Simulation summary

We ran r²SCAN+rVV10 on PbTiI6 (P-1, no. 2) and found that its heat of formation is -0.78 eV/atom.
When Zr3TlB5 (R-3m, no. 166) (without spin polarization) is calculated with DFT-r2SCAN, the volumetric mass density is 7.81 g cm⁻³, the E_coh per atom is 6.45 eV/atom and the DOS(EF) is 0.235 per eV per atom.
When YZr2O5Cl (P21/c) is calculated with r²SCAN+rVV10, the bulk elastic modulus is 90 GPa.
We ran DFT-r2SCAN on h-YInO3 and found that its heat of formation is -2.86 eV/atom.
When SrPb2S3 (Immm, no. 71) is calculated with HSE06 with spin-orbit coupling, the calculated band gap is 1.35 eV.
We ran the study of a defect in HSE06 (with r²SCAN+rVV10's lattice and size correction) on a substitutional F impurity at the O site (FO) in Sn2WO5 (P2_1/c, no. 14) and found that its deepest defect transition level measured from the nearer of the VBM and CBM (HSE06) is 0.77 eV and its dopant donor ionisation energy from the conduction-band edge calculated with HSE06 is 0.77 eV.
When HfNH (Pnma, no. 62) is calculated with DFT-HSE06, the calculated smallest direct gap is 3.08 eV.
When LiMgOF (Pnma, no. 62) is calculated with DFT-r2SCAN, the heat of formation is -2.93 eV/atom.
We ran r²SCAN+rVV10 on Th2CAs (Fd-3m) and found that its net magnetization is 0.00 μ_B/atom.
When LiHf2N3 (C2/m, no. 12) is calculated with r²SCANh, the calculated smallest direct gap is 1.92 eV, the calculated energy gap including spin-orbit interaction is 1.53 eV, the volumetric mass density is 9.93 g cm⁻³ and the decomposition energy (negative if stable) is 46 meV atom⁻¹.
We ran DFT-r2SCAN on PrIrSi (I4_1md, no. 109) (remark: 4f levels left out) and found that its calculated band gap is 0.00 eV.
When ScZrFe2GeSi (Pmma) is calculated with DFT-r2SCAN, the rigidity modulus is 68 GPa and the E-modulus is 173 GPa.
When a H interstitial (H_i) in Ba2CaSnTe4 (Cm, no. 8) is calculated with r²SCAN, against HSE06's band edges, the H⁺ interstitial formation energy at the valence band edge is 1.03 eV.
We ran r²SCAN+rVV10 on the (110) surface of chalcopyrite CuInTe2 and found that its surface formation energy is 0.47 J/m2.
We ran DFT-r2SCAN on hexagonal Mn5Si3 (P63/mcm) and found that its rigidity modulus is 89 GPa and its E-modulus is 222 GPa.
We ran DFT-r2SCAN on MnHf2N4 (Pnnm, no. 58) and found that its rigidity modulus is 86 GPa and its E-modulus is 229 GPa.